ordered Sn0.1Ge0.9 (space group I-4m2) by r²SCAN => average DOS within approximately ±0.2 eV of the Fermi level 0.012 states/eV per atom
Sc2MnRh3 (space group P-3m1) by r²SCAN => magnetic moment 0.76 μB/atom
ordered In0.5Al0.5Se (space group I-42d), at a pressure of 0.5 GPa by mTASK => computed minimum direct energy gap 2.999 eV
TiW2CrN4 (space group P3m1), -1.2% biaxial strain parallel to (0001) by r²SCAN => computed VBM–CBM gap 0.00 eV
TaAs2 (space group C2/m), [010]–[001] shear strain: +1.5% by PET-OMat-S (machine-learned potential) => strain-induced change in total energy 1.155 meV/atom, shear stress σ_s 1.319 GPa
KRbSe2O8F2 (space group P1), -2% biaxial strain parallel to (010) by r²SCAN => d_max from Rb to its first coordination shell 3.121 angstrom, strain perpendicular to the (010) plane 1.879 %
Ca2TeF2 (space group P-3m1) by PBEsol => m_e* 0.53 m0
HfZrNb2Ga2 (space group P4/mmm) by PET-MAD-S 1.6 (machine-learned potential) => atomic volume 18.8 Å³/atom
CeFeGe2 (space group Cmcm) by r²SCAN => calculated density 7.798 g/cm3, ⟨d_NN⟩ 2.512 angstrom, lattice constant a 4.154 angstrom, b 16.81 angstrom, c-axis length 4.163 angstrom, mean first-shell distance at the Ge site 2.423 angstrom
MgZn3S2TeSe (space group Pm) by r²SCAN => lattice constant a 6.531 angstrom, b 4.032 angstrom, c-axis length 7.067 angstrom, calculated density 4.382 g/cm3, ⟨d_NN⟩ 2.409 angstrom, interaxial angle β in the conventional cell 90.15 °
YCu3Al2 (space group Cmmm) by BEEF-vdW => average DOS within approximately ±0.2 eV of the Fermi level 0.405 states/eV per atom
Ba5Bi2OSe (space group P4/mmm) by SevenNet-0+D3(BJ) (machine-learned potential) => minimum optical phonon frequency ω_min at the Γ point (imaginary modes negative) -129.6 cm⁻¹
Tl2SCl4Br2 (space group I4/mmm) by LDA => atomic volume 24.4 Å³/atom
C12H14N4O2 (space group P2_1/c), at a pressure of 3 GPa by r²SCAN+D3(BJ) => computed minimum direct energy gap 3.342 eV
SrV2O5 (space group Pmmn) by r²SCAN (remark: doubtful) => harmonic average of the effective mass of holes over crystal directions 7.849 m0
Hf2TiPd4Bi4 (space group Pm) by r²SCAN => formation energy from the elements -0.40 eV atom⁻¹